Simulation summary

1. amorphous WO3 with 4.1 OH per nm² (a model of tungsten's native oxide) versus amorphous HfO2 with 6.7 OH per nm², initial uptake of MoO2Cl2 after the inhibitor (dimethylamino)trimethylsilane (100 Pa; a layer with a one-molecule gap in each cell wherever it stays), precursor at 10 Pa: transition-state theory on HSE06-D3(BJ)//r²SCAN+rVV10 (no better than guessing on published processes) (remark: r2SCAN+rVV10 missed its lab check on sticking probabilities; first steps on ideal surfaces, not a film's selectivity; one patch of a glass that a learned potential made; this approach missed its lab check on selectivity; uptake on oxidised W may be too low) log10 of the uptake rate on oxidised W over that on HfO2 (250 °C) -11.8